DFT results

* N on O's site in a stack of amorphous HfO2 between W(110) electrodes with 6.2 more O per nm², 1.3 Å from the electrode's outer plane at interface 1, at a site bonded to 1 Hf + 2 W, 8.8×10¹³ per cm²: r²SCAN (remark: one site in one model) electrons donated by the defect to the electrode (Bader) -0.35, N–W bond length, the shortest bond of the N atom 2 Å, net Bader charge of the N atom -1.55 e